Compound & Space group & Functional & E$_{f}$ [eV/atom] \\
\hline
Hg3SSeTe & Imm2, #44 & LDA & -0.2 \\